Within a mean-field microkinetic model on RPBE//rev-vdW-DF2 (worse than guessing on published processes), thermal ALD of Ni on Ni(111) from Ni(acac)2, then chd (doses: 10 Pa for 2 s then 100 Pa for 10 s, with 5 s purges, acac: acetylacetonate, chd: 1,3-cyclohexadiene) (remark: this model missed its lab check; the model has no sink for the precursor's carbon, so any that stays limits growth; no growth of Ni; that may be false, as this functional puts deposition too far uphill) is found to have a net Ni deposition per ALD cycle at 100 °C of 0.00 atoms/nm², a net Ni deposition per ALD cycle at 200 °C of 0.00 atoms/nm², a net Ni deposition per ALD cycle at 300 °C of 0.00 atoms/nm² and a net Ni deposition per ALD cycle at 400 °C of 0.00 atoms/nm².